Calculations on an O self-interstitial (O_{i}) in monoclinic Ga2O3 (charge -2, Cs symmetry, atom: the defect's O, with 4 Ga and 3 O as neighbours) with HSE06 at r2SCAN's lattice yield an Einstein frequency along the stiffest axis (all other atoms fixed, 80-site supercell, single k-point) of 520 cm⁻¹.
With DFT (r2SCAN), we obtain for the As-H pair (As_{N}–H_{i}) in wurtzite GaN (space group P63mc) (charge +1, Cs symmetry, atom: the defect's H, with 1 N and 1 Ga as neighbours) a highest local vibrational mode (LVM) frequency with only this atom allowed to move of 3036 cm⁻¹, a middle principal Einstein frequency of the atom with the rest of the lattice held fixed of 1118 cm⁻¹ and a lowest vibrational wavenumber from the single-atom partial Hessian (all other atoms frozen) of 778 cm⁻¹.
Calculations on the Hf-O pair (Hf_{Si}–O_{i}) in low quartz (SiO2) (charge 0, C1 symmetry, atom: the defect's O, with 1 O and 1 Hf as neighbours) with DFT (r2SCAN) yield a highest local vibrational mode (LVM) frequency with only this atom allowed to move of 650 cm⁻¹, a middle principal Einstein frequency of the atom with the rest of the lattice held fixed of 535 cm⁻¹ and a lowest vibrational wavenumber from the single-atom partial Hessian (all other atoms frozen) of 160 cm⁻¹.
Calculations on the Si-Si pair (Si_{Ga}–Si_{Ga}) in InGaZnO4 (indium gallium zinc oxide) (space group P2/m) (Ga and Zn ordered in rows, charge +2, Ci but nearly C2h symmetry, atom: the other of the defect's two Si, with 4 O as neighbours) with DFT (r2SCAN) yield a highest local vibrational mode (LVM) frequency with only this atom allowed to move of 669 cm⁻¹, a middle principal Einstein frequency of the atom with the rest of the lattice held fixed of 633 cm⁻¹ and a lowest vibrational wavenumber from the single-atom partial Hessian (all other atoms frozen) of 574 cm⁻¹.